Crystal, Space group, Method, RPA formation energy per Li atom [eV]
Li9Ge2, P-1, derived from the RPA on formation and cohesion (on PBEsol's orbitals), -0.34